{"formula": "Ba₂MnTeO₆", "sg": "P4/mmm", "xc": "r2SCAN+rVV10", "net magnetic moment μ [μB per atom]": 0.40}
{"formula": "Ni₂Au", "sg": "P-3m1", "case": "in the unit cell of Rh₂Au", "xc": "r2SCAN-L", "remark": "doubtful", "net magnetic moment μ [μB per atom]": 0.47}
{"formula": "C₂H₆N₄Se₂", "sg": "P2₁/c", "xc": "r2SCAN+D3(BJ)", "remark": "doubtful", "CBM effective mass [m0]": 3.69}
{"formula": "Rb₄MoS₄", "sg": "P-43m", "case": "+3.6% [110]/[001] shear strain", "xc": "r2SCAN meta-GGA", "mean nearest-neighbor separation [Å]": 2.782, "shortest Mo nearest-neighbour distance [Å]": 2.317, "distance from Mo to its farthest first-shell neighbor [Å]": 2.318}
{"formula": "AlB₂", "sg": "P6/mmm", "case": "+2% uniaxial strain parallel to [1-100]", "xc": "DFT-LDA", "cell volume per atom [A^3/atom]": 8.4}
{"formula": "Ge₃Si₂C₃", "sg": "P-6m2", "xc": "r2SCAN+rVV10", "unit cell dimension a [Å]": 3.417, "lattice parameter c [Å]": 14.23, "calculated density [g/cm3]": 3.577, "mean nearest-neighbor separation [Å]": 1.973}
{"formula": "Ru₄Pt₂NiAl₇", "sg": "C2/m", "xc": "DFT (PBEsol)", "DOS within ~0.4 eV of EF [states/eV per atom]": 0.225, "GH [GPa]": 120.8, "E_VRH [GPa]": 304.7, "Poisson's ratio from the Hill-averaged bulk and shear moduli": 0.262, "polycrystalline P-wave velocity [km/s]": 6.303, "isotropic aggregate VS [km/s]": 3.582}
{"formula": "La₂Bi", "sg": "I4/mmm", "case": "in the unit cell of La₂Sb", "xc": "r2SCAN meta-GGA", "DOS within ~0.2 eV of EF [states/eV per atom]": 1.230}
{"formula": "CoPd₅", "sg": "Cmmm", "xc": "PET-OMat-S (machine-learned potential)", "lowest q = 0 optical phonon frequency ν_opt (minus sign if imaginary) [cm⁻¹]": 119.6}
{"formula": "Ir₈Ni", "sg": "I4/mmm", "case": "biaxial ε∥ = +1%, (110) plane", "xc": "r2SCAN meta-GGA", "DOS within ~0.2 eV of EF [states/eV per atom]": 1.094, "strain energy per atom [meV per atom]": 4.957, "mean in-plane normal stress in the tension-positive convention [GPa]": 5.659}
{"formula": "Gd₃AlP₃", "sg": "Cmce", "xc": "PBE+U", "maximum site-projected spin moment [μB]": 6.960}
{"formula": "Bi₂Sb₄SeTe₈", "sg": "P3m1", "xc": "PET-OMat-S+D3(BJ) (machine-learned potential)", "bulk modulus [GPa]": 33}